Computed values

monoclinic InAl3GaBAs6 [No. 8] | GAM | alloy formation enthalpy from the Cm parent compounds GaAl4BAs6 and GaIn4BAs6: 21.79 meV per atom